Calculated properties

the gas-phase reaction Ga(SiH3)Cl2 → GaCl2 + SiH3 was studied in a collision-limit estimate on ωB97M-V//PBE0-D3(BJ) (remark: not checked against measurements), where its log10 of an upper bound on the high-pressure rate constant in s⁻¹ (200 °C) equals -14.4, its log10 of an upper bound on the high-pressure rate constant in s⁻¹ (300 °C) equals -8.8 and its log10 of an upper bound on the high-pressure rate constant in s⁻¹ (400 °C) equals -5.0.
the gas-phase reaction AlBr3(PMe3) → AlBr3 + PMe3 was studied in a collision-limit estimate on r²SCAN-D4//PBE0-D3(BJ) (remark: not checked against measurements), where its log10 of an upper bound on the high-pressure rate constant in s⁻¹ (200 °C) equals 1.2, its log10 of an upper bound on the high-pressure rate constant in s⁻¹ (300 °C) equals 4.3 and its log10 of an upper bound on the high-pressure rate constant in s⁻¹ (400 °C) equals 6.4.
Within a collision-limit estimate on CCSD(T)//PBE0-D3(BJ), the gas-phase reaction Ir(hfac)(CO)2 → Ir(CO)2 + hfac (hfac: hexafluoroacetylacetonato) (remark: not checked against measurements; spin-orbit coupling is treated only roughly) is found to have a log10 of an upper bound on the high-pressure rate constant in s⁻¹ (200 °C) of -29.5, a log10 of an upper bound on the high-pressure rate constant in s⁻¹ (300 °C) of -20.7 and a log10 of an upper bound on the high-pressure rate constant in s⁻¹ (400 °C) of -14.5.
Within a collision-limit estimate on ωB97M-V//PBE0-D3(BJ), the gas-phase reaction SiMe3(SiMe3) → SiMe3 + SiMe3 (remark: not checked against measurements) is found to have a log10 of an upper bound on the high-pressure rate constant in s⁻¹ (200 °C) of -17.9, a log10 of an upper bound on the high-pressure rate constant in s⁻¹ (300 °C) of -11.4 and a log10 of an upper bound on the high-pressure rate constant in s⁻¹ (400 °C) of -6.8.
Within a collision-limit estimate on PBE0-D3(BJ), the gas-phase reaction Ga(allyl) → Ga + allyl (remark: not checked against measurements) is found to have a log10 of an upper bound on the high-pressure rate constant in s⁻¹ (200 °C) of -7.9, a log10 of an upper bound on the high-pressure rate constant in s⁻¹ (300 °C) of -3.7 and a log10 of an upper bound on the high-pressure rate constant in s⁻¹ (400 °C) of -0.8.
Within a collision-limit estimate on PBE0-D3(BJ), the gas-phase reaction P(OtBu)3 → P(OtBu)2 + OtBu (remark: not checked against measurements) is found to have a log10 of an upper bound on the high-pressure rate constant in s⁻¹ (200 °C) of -18.5, a log10 of an upper bound on the high-pressure rate constant in s⁻¹ (300 °C) of -11.6 and a log10 of an upper bound on the high-pressure rate constant in s⁻¹ (400 °C) of -6.8.
the gas-phase reaction BiPh3 → BiPh2 + Ph was studied in a collision-limit estimate on ωB97M-V//PBE0-D3(BJ) (remark: not checked against measurements), where its log10 of an upper bound on the high-pressure rate constant in s⁻¹ (200 °C) equals -8.1, its log10 of an upper bound on the high-pressure rate constant in s⁻¹ (300 °C) equals -3.1 and its log10 of an upper bound on the high-pressure rate constant in s⁻¹ (400 °C) equals 0.4.
the gas-phase reaction GeH2(OMe2) → GeH2 + Me2O was studied in a collision-limit estimate on r²SCAN-D4//PBE0-D3(BJ) (remark: not checked against measurements), where its log10 of an upper bound on the high-pressure rate constant in s⁻¹ (200 °C) equals 8.4, its log10 of an upper bound on the high-pressure rate constant in s⁻¹ (300 °C) equals 9.9 and its log10 of an upper bound on the high-pressure rate constant in s⁻¹ (400 °C) equals 10.8.
Within a collision-limit estimate on PBE0-D3(BJ), the gas-phase reaction HfCp2(NEtMe)2 → HfCp2(NEtMe) + NEtMe (remark: not checked against measurements) is found to have a log10 of an upper bound on the high-pressure rate constant in s⁻¹ (200 °C) of -11.2, a log10 of an upper bound on the high-pressure rate constant in s⁻¹ (300 °C) of -5.6 and a log10 of an upper bound on the high-pressure rate constant in s⁻¹ (400 °C) of -1.7.
the gas-phase reaction Ag(mmp) → Ag + mmp (mmp: 1-methoxy-2-methyl-2-propoxo) was studied in a collision-limit estimate on ωB97M(2)//PBE0-D3(BJ) (remark: not checked against measurements), where its log10 of an upper bound on the high-pressure rate constant in s⁻¹ (200 °C) equals -7.1, its log10 of an upper bound on the high-pressure rate constant in s⁻¹ (300 °C) equals -2.9 and its log10 of an upper bound on the high-pressure rate constant in s⁻¹ (400 °C) equals 0.0.
the gas-phase reaction CdCl → Cd + Cl was studied in a collision-limit estimate on r²SCAN-D4//PBE0-D3(BJ) (remark: not checked against measurements), where its log10 of an upper bound on the high-pressure rate constant in s⁻¹ (200 °C) equals -9.3, its log10 of an upper bound on the high-pressure rate constant in s⁻¹ (300 °C) equals -5.2 and its log10 of an upper bound on the high-pressure rate constant in s⁻¹ (400 °C) equals -2.4.
the gas-phase reaction TiCl2(NH2)2 → TiCl(NH2)2 + Cl was studied in a collision-limit estimate on PBE0-D3(BJ) (remark: not checked against measurements), where its log10 of an upper bound on the high-pressure rate constant in s⁻¹ (200 °C) equals -28.0, its log10 of an upper bound on the high-pressure rate constant in s⁻¹ (300 °C) equals -20.2 and its log10 of an upper bound on the high-pressure rate constant in s⁻¹ (400 °C) equals -14.7.
the gas-phase reaction TiCl2(OiPr)2 → TiCl2(OiPr) + OiPr was studied in a collision-limit estimate on CCSD(T)//PBE0-D3(BJ) (remark: not checked against measurements), where its log10 of an upper bound on the high-pressure rate constant in s⁻¹ (200 °C) equals -25.9, its log10 of an upper bound on the high-pressure rate constant in s⁻¹ (300 °C) equals -17.8 and its log10 of an upper bound on the high-pressure rate constant in s⁻¹ (400 °C) equals -12.1.
Within a collision-limit estimate on CCSD(T)//PBE0-D3(BJ), the gas-phase reaction Ru(CO)4(NCMe) → Ru(CO)3(NCMe) + CO (NCMe: acetonitrile) (remark: not checked against measurements) is found to have a log10 of an upper bound on the high-pressure rate constant in s⁻¹ (200 °C) of 7.3, a log10 of an upper bound on the high-pressure rate constant in s⁻¹ (300 °C) of 9.3 and a log10 of an upper bound on the high-pressure rate constant in s⁻¹ (400 °C) of 10.6.
Within a collision-limit estimate on ωB97M(2)//PBE0-D3(BJ), the gas-phase reaction Ru(dmpd)2 → Ru(dmpd) + dmpd (dmpd: 2,4-dimethylpentadienyl) (remark: not checked against measurements; far from the other functionals) is found to have a log10 of an upper bound on the high-pressure rate constant in s⁻¹ (200 °C) of -34.9, a log10 of an upper bound on the high-pressure rate constant in s⁻¹ (300 °C) of -24.9 and a log10 of an upper bound on the high-pressure rate constant in s⁻¹ (400 °C) of -17.9.
Within a collision-limit estimate on r²SCAN-D4//PBE0-D3(BJ), the gas-phase reaction Ge(mmp)2 → Ge(mmp) + mmp (mmp: 1-methoxy-2-methyl-2-propoxo) (remark: not checked against measurements) is found to have a log10 of an upper bound on the high-pressure rate constant in s⁻¹ (200 °C) of -19.9, a log10 of an upper bound on the high-pressure rate constant in s⁻¹ (300 °C) of -12.7 and a log10 of an upper bound on the high-pressure rate constant in s⁻¹ (400 °C) of -7.6.
Within a collision-limit estimate on ωB97M(2)//PBE0-D3(BJ), the gas-phase reaction [Ta(OH)5]2 → 2 Ta(OH)5 (remark: not checked against measurements) is found to have a log10 of an upper bound on the high-pressure rate constant in s⁻¹ (200 °C) of 4.1, a log10 of an upper bound on the high-pressure rate constant in s⁻¹ (300 °C) of 7.2 and a log10 of an upper bound on the high-pressure rate constant in s⁻¹ (400 °C) of 9.3.
the gas-phase reaction Zr(OH)2 → Zr(OH) + OH was studied in a collision-limit estimate on ωB97M-V//PBE0-D3(BJ) (remark: not checked against measurements; spin-contaminated; a ground state's spin is unsure), where its log10 of an upper bound on the high-pressure rate constant in s⁻¹ (200 °C) equals -41.1, its log10 of an upper bound on the high-pressure rate constant in s⁻¹ (300 °C) equals -30.9 and its log10 of an upper bound on the high-pressure rate constant in s⁻¹ (400 °C) equals -23.7.
the gas-phase reaction La(dmap)3 → La(dmap)2 + dmap (dmap: 1-dimethylamino-2-propoxo) was studied in a collision-limit estimate on ωB97M-V//PBE0-D3(BJ) (remark: not checked against measurements; the functionals disagree widely), where its log10 of an upper bound on the high-pressure rate constant in s⁻¹ (200 °C) equals -37.7, its log10 of an upper bound on the high-pressure rate constant in s⁻¹ (300 °C) equals -27.5 and its log10 of an upper bound on the high-pressure rate constant in s⁻¹ (400 °C) equals -20.2.
the gas-phase reaction IrCp(CO)(PEt3) → IrCp(PEt3) + CO was studied in a collision-limit estimate on ωB97M(2)//PBE0-D3(BJ) (remark: not checked against measurements; a species has a lower, rearranged form), where its log10 of an upper bound on the high-pressure rate constant in s⁻¹ (200 °C) equals -15.6, its log10 of an upper bound on the high-pressure rate constant in s⁻¹ (300 °C) equals -9.5 and its log10 of an upper bound on the high-pressure rate constant in s⁻¹ (400 °C) equals -5.2.
the gas-phase reaction TeMe(NMe2) → TeMe + NMe2 was studied in a collision-limit estimate on r²SCAN-D4//PBE0-D3(BJ) (remark: not checked against measurements; spin-orbit coupling is treated only roughly), where its log10 of an upper bound on the high-pressure rate constant in s⁻¹ (200 °C) equals 2.6, its log10 of an upper bound on the high-pressure rate constant in s⁻¹ (300 °C) equals 5.4 and its log10 of an upper bound on the high-pressure rate constant in s⁻¹ (400 °C) equals 7.3.
Within a collision-limit estimate on r²SCAN-D4//PBE0-D3(BJ), the gas-phase reaction TaCl(OiPr)4 → TaCl(OiPr)3 + OiPr (remark: not checked against measurements) is found to have a log10 of an upper bound on the high-pressure rate constant in s⁻¹ (200 °C) of -26.6, a log10 of an upper bound on the high-pressure rate constant in s⁻¹ (300 °C) of -18.4 and a log10 of an upper bound on the high-pressure rate constant in s⁻¹ (400 °C) of -12.6.
Within a collision-limit estimate on CCSD(T)//PBE0-D3(BJ), the gas-phase reaction W(nPr)F5 → WF5 + nPr (remark: not checked against measurements) is found to have a log10 of an upper bound on the high-pressure rate constant in s⁻¹ (200 °C) of -1.0, a log10 of an upper bound on the high-pressure rate constant in s⁻¹ (300 °C) of 2.8 and a log10 of an upper bound on the high-pressure rate constant in s⁻¹ (400 °C) of 5.4.
the gas-phase reaction GaH3(SMe2) → GaH3 + Me2S was studied in a collision-limit estimate on ωB97M-V//PBE0-D3(BJ) (remark: not checked against measurements), where its log10 of an upper bound on the high-pressure rate constant in s⁻¹ (200 °C) equals 8.9, its log10 of an upper bound on the high-pressure rate constant in s⁻¹ (300 °C) equals 10.2 and its log10 of an upper bound on the high-pressure rate constant in s⁻¹ (400 °C) equals 11.1.